- Ni7PtGe8 (space group P-1), (02-1) surface, no spin: r2SCAN meta-GGA surface energy σ 1.45 J m⁻²
- scheelite-type ZrGeO₄: DD-RSH-CAM with spin-orbit coupling computed E_gap 6.92 eV
- ScTiN₂ (scandium titanium nitride) (space group No. 166): phonons alone in r2SCAN, at 300 K electron MFP at 300 K (r²SCAN, incl. SOC correction if any) 6.8 nm, ρ_ph(300 K) from r2SCAN with any SOC correction 15.26 μΩ-cm
- Sc₂Ni₁₂P₇ (scandium nickel phosphide) (space group No. 174): r2SCAN meta-GGA computed E_gap 0.00 eV
- Li3NbO4 (space group I-43m): DD-RSH-CAM with spin-orbit coupling computed E_gap 7.07 eV
- NaAuSn intermetallic (space group No. 62): r2SCAN meta-GGA modulus of elasticity in shear 19 GPa, tensile modulus 51 GPa
- SnO₂ (tin oxide) (space group No. 152): HSE06 hybrid DFT formation energy per atom -1.33 eV per atom [measured: SnO2 (rutile, P42/mnm): formation enthalpy -138.8 kcal/mol]
- Zr₄BN (space group No. 74): phonons alone in r2SCAN, at 300 K electron mean free path λ at 300 K (r2SCAN) 9.1 nm